Simulation summary

When SrIrIn3 (Pnma, No. 62) is calculated with r²SCAN, the resistivity–mean free path product along the worst axis is 35.1 ×10⁻¹⁶ Ω m².
When Mg3MnBr8 (R-3m, No. 166) is calculated with r²SCAN+U+rVV10, the bulk modulus K is 22 GPa.